DFT results

When a complex of a titanium dopant on a gallium site and a zinc dopant on a gallium site in β-gallium(III) oxide in C2/m, no. 12 (most stable geometry for each charge state) is calculated with HSE06 (remark: the supercell may bias an open shell's anisotropy; a charge isn't stable at this strain; not checked against measurements), the change in formation energy at +2% biaxial strain in the (001) plane (charge -1, Fermi level at the valence band top) is -325 meV.
When a complex of a carbon dopant on an oxygen site and a magnesium dopant on a silicon site in α-quartz silica (most stable geometry for each charge state) is calculated with HSE06 (remark: the spin is unsure; the supercell may bias an open shell's anisotropy; it may have changed its form; not checked against measurements), the change in formation energy at +2% biaxial strain in the (001) plane (charge 0) is 232 meV.
When a complex of a calcium dopant on an aluminum site and a silicon dopant on an aluminum site in w-aluminum nitride (most stable geometry for each charge state) is calculated with HSE06 (remark: the spin is unsure; the pair may not be bound; a charge isn't stable at this strain; not checked against measurements), the change in formation energy at +2% biaxial strain in the (001) plane (charge +2, Fermi level at the valence band top) is -76 meV.